First-principles data

Calculations on the Sn_In–P_In pair in ZB InP (charge +1, Cs symmetry) with RPBE at r²SCAN's lattice yield an average distance between the defect P atom and 3 neighboring P atoms (64-site supercell, single k-point) of 2.262 Å.